First-principles data

* Al2BPAs2 in P3m1, no. 156, Cd_Al (next to 3 As and 1 P), 1 in every 8 substituted: MS2 (remark: doubtful: it includes the strain energy of another functional's geometry) substitution energy 2.05 eV